compound & system & method & remark & 0 K dissociation energy [eV] \\
\hline
gas-phase dissociation CrO2(NEtMe)2⁻ → CrO2(NEtMe) + NEtMe⁻ & - & ωB97M-V//ωB97X-D3(BJ) & not checked against measurements; the double hybrid and the other functionals disagree & 3.80 \\
gas-phase dissociation CoCp(CO)(OH2)⁺ → Co(CO)(OH2) + Cp⁺ & - & ωB97M-V//ωB97X-D3(BJ) & not checked against measurements & 5.24 \\
gas-phase dissociation Se(OH)(OtBu)⁺ → Se(OtBu) + OH⁺ & - & ωB97M-V//ωB97X-D3(BJ) & not checked against measurements & 7.74 \\
the gas-phase dissociation MoCl(NCMe)2⁺ (rearranged) → MoCl(NCMe) + MeCN⁺ & NCMe: acetonitrile & ωB97M-V//ωB97X-D3(BJ) & not checked against measurements; unsure, as CCSD(T) disagrees; a ground state's spin is unsure & 7.19 \\